Formula & Space group & Functional & Result \\
\hline
ReCo₂Ir & Cmcm, #63 & r2SCAN meta-GGA & spin-spiral energy gain over the lowest collinear state 0.0 meV per magnetic atom; twist rate of the spin spiral 0 ° per nm; deviation from collinearity of the nearest mutually rotated spins in the spin spiral 0.00 deg \\
FeInWO₆ & P312, #149 & r2SCAN+U & spin-spiral energy gain over the lowest collinear state 0.3 meV per magnetic atom \\
Mn₃SiO₈ & C2/m, #12 & r2SCAN+U & spin-spiral energy gain over the lowest collinear state 1.3 meV per magnetic atom; twist rate of the spin spiral 313 ° per nm; pitch length of the magnetic spiral 12 angstrom; deviation from collinearity of the nearest mutually rotated spins in the spin spiral 88 deg \\
CuFeO(OH)₂F & P1, #1 & r2SCAN+U+rVV10 & spin-spiral energy gain over the lowest collinear state 2.8 meV per magnetic atom; twist rate of the spin spiral 308 ° per nm; pitch length of the magnetic spiral 12 angstrom; deviation from collinearity of the nearest mutually rotated spins in the spin spiral 86 deg \\
Ca2Mg3CdNiS7 & R3m & r2SCAN meta-GGA & spin-spiral energy gain over the lowest collinear state 2.2 meV per magnetic atom; twist rate of the spin spiral 236 ° per nm; pitch length of the magnetic spiral 15 angstrom; deviation from collinearity of the nearest mutually rotated spins in the spin spiral 89 deg \\
tetratitanium heptoxide & P1, #1 & r2SCAN+U & spin-spiral energy gain over the lowest collinear state 0.0 meV per magnetic atom; deviation from collinearity of the nearest mutually rotated spins in the spin spiral 0.00 deg; twist rate of the spin spiral 0 ° per nm \\
Zn7Fe2O10 & R3m & r2SCAN+U & spin-spiral energy gain over the lowest collinear state 8.6 meV per magnetic atom; twist rate of the spin spiral 372 ° per nm; pitch length of the magnetic spiral 10 angstrom; deviation from collinearity of the nearest mutually rotated spins in the spin spiral 60 deg \\
Tl₃LuCd₄Zn₆Mn₂Sc₂S₁₈ & P3̄m1, #164 & r2SCAN meta-GGA & spin-spiral energy gain over the lowest collinear state 12.6 meV per magnetic atom; twist rate of the spin spiral 616 ° per nm; pitch length of the magnetic spiral 6 angstrom; deviation from collinearity of the nearest mutually rotated spins in the spin spiral 60 deg \\
SrFe₈In₄V₂O₂₄ & P3̄m1, #164 & r2SCAN+U & spin-spiral energy gain over the lowest collinear state 10.9 meV per magnetic atom; twist rate of the spin spiral 360 ° per nm; pitch length of the magnetic spiral 10 angstrom; deviation from collinearity of the nearest mutually rotated spins in the spin spiral 60 deg \\
MnFeF5 & C2/c & r2SCAN+U & spin-spiral energy gain over the lowest collinear state 1.4 meV per magnetic atom; twist rate of the spin spiral 257 ° per nm; pitch length of the magnetic spiral 14 angstrom; deviation from collinearity of the nearest mutually rotated spins in the spin spiral 48 deg \\
Cr₃IrS₆ & R3̄, #148 & r2SCAN meta-GGA & spin-spiral energy gain over the lowest collinear state 0.0 meV per magnetic atom; twist rate of the spin spiral 0 ° per nm; deviation from collinearity of the nearest mutually rotated spins in the spin spiral 0.00 deg; fractional lowering of the spin-twist energy by competing exchange 0.00 % \\
CuFeRh₂O₅ & P6̄m2, #187 & r2SCAN+U & spin-spiral energy gain over the lowest collinear state 18.2 meV per magnetic atom; twist rate of the spin spiral 756 ° per nm; pitch length of the magnetic spiral 5 angstrom; deviation from collinearity of the nearest mutually rotated spins in the spin spiral 60 deg \\